Computed values

Q: What does r²SCAN with HSE06 band edges give for a Hf substitutional on Al (Hf_{Al}) in YAG (yttrium aluminum garnet) (Ia-3d, #230) (16a site (0, 0, 0), most favorable growth conditions for the defect)?
A: The defect formation energy of the +1 charge state for EF at the valence band edge is -4.23 eV.

Q: What does r²SCAN+SOC give for CrTiSnO6 (P42nm, #102)?
A: The orbital contribution to the Cr magnetic moment with spins oriented along the a axis is -0.029 μ_B.

Task: estimate the r²SCAN+rVV10 result for InGa2As3 (Cc).
Answer: 1D u_rms(In) at 298 K 0.102 angstrom, 1D u_rms(Ga) at 298 K 0.096 angstrom and 1D u_rms(As) at 298 K 0.090 angstrom

Task: estimate the HSE06+SOC result for electron transport in Sr5Ta4O15 (P-3c1, #165).
Answer: thermoelectric power at 600 K and a carrier density of 1e+18 cm⁻³ -641 μV K⁻¹, thermoelectric power at 600 K and a carrier density of 1e+19 cm⁻³ -443 μV K⁻¹, thermoelectric power at 600 K and a carrier density of 1e+20 cm⁻³ -254 μV K⁻¹ and thermoelectric power at 600 K and a carrier density of 1e+21 cm⁻³ -130 μV K⁻¹

Task: estimate the r²SCAN+rVV10 result for NaAuThSe3 (Cmcm, #63).
Answer: Vzz at the Au nucleus -9.31 ×10²¹ V/m² and electric field gradient asymmetry η at the gold nucleus 0.63

Q: What does r²SCAN+rVV10 give for KAuSe (Cmcm, #63)?
A: The Vzz at the Au nucleus is -47.6 ×10²¹ V/m² and the electric field gradient asymmetry η at the gold nucleus is 0.09.

Task: estimate the r²SCAN+SOC result for Mn3Co (P4/mmm, #123).
Answer: Co orbital moment for magnetization along the c axis 0.050 μ_B and orbital contribution to the Co magnetic moment with spins oriented along the a axis 0.050 μ_B

Experiment gives NbO2 (I41/a) a band gap of 0.88 eV.
Q: What does HSE06 give for NbO2 (niobium dioxide) (P21/c, #14)?
A: The calculated bandgap energy is 0.54 eV.

Q: What does r²SCAN+rVV10 give for LuTa6Cl18 (R-3, #148)?
A: The electron density-of-states effective mass is 12 mₑ, the NC (300 K) is 1e+21 per cm³, the hole DOS effective mass is 9.8 mₑ and the VB effective density of states at 300 K is 7.6e+20 per cm³.

Task: estimate the r²SCAN+U result for CeAc2CrO6 (Fm-3m, #225).
Answer: Ce 4f orbital occupancy per atom 1.3 and centroid of the occupied Ce 4f PDOS (EF = 0) -0.93 eV

Q: What does r²SCAN give for Pt6Cu5Au (Immm)?
A: The Vzz at the Au nucleus is -5.84 ×10²¹ V/m², the electric field gradient asymmetry η at the gold nucleus is 0.44, the absolute value of the nuclear quadrupole coupling constant of gold is 77.3 MHz and the Au NQR frequency ν_NQR (highest line) is 39.9 MHz.

Q: What does r²SCAN give for ZrPt2Zn (Pmmn, #59)?
A: The Vzz at the Pt nucleus is 7.26 ×10²¹ V/m² and the electric field gradient asymmetry η at the platinum nucleus is 0.10.